DFT results

compound	theory	remark	ΔG_ads (harmonic approximation, 200 °C, 10 Pa) [eV]	ΔG_ads (harmonic approximation, 300 °C, 10 Pa) [eV]	ΔG_ads (harmonic approximation, 400 °C, 10 Pa) [eV]
AlH2F adsorbed on Mo(110)	rev-vdW-DF2	this method missed its lab check on binding energies; some starts fell apart, so it may be short-lived	-1.77	-1.52	-1.27